First-principles data

| crystal | system | functional | remark | result |
|---|---|---|---|---|
| chlorinated α-Al2O3(0001), with 5.1 terminal Cl and 5.1 bridging OH per nm² | etch step *AlCl + HCl(g) → *AlCl-Cl + H (on 1 O) (HCl splitting its H-Cl bond), 1.37 nm² cell | r2SCAN+rVV10 | charges from the smooth valence density | Bader charge of the reacting O atom at the transition state -1.56 e; Bader charge of the reacting Al atom at the transition state 2.46 e; Bader charge of the reacting Cl atom at the transition state -0.55 e; Bader charge of the reacting H atom at the transition state 0.47 e |
| α-cristobalite SiO2(101) with 4.9 single silanols per nm² | reaction O-WCl4* + N2H4 → O-WCl3(NHNH2)* + HCl (co-reactant's ligand exchange; following O-H* + WCl5 → O-WCl4* + HCl; the grafted W is bonded to one O and one OH of the surface), 1.63 nm² cell | r2SCAN+rVV10 | the saddle may be that of another motion | Bader charge of the reacting O atom at the transition state -1.49 e; Bader charge of the reacting W atom at the transition state 2.39 e; Bader charge of the reacting Cl atom at the transition state -0.27 e; Bader charge of the reacting N atom at the transition state -0.72 e |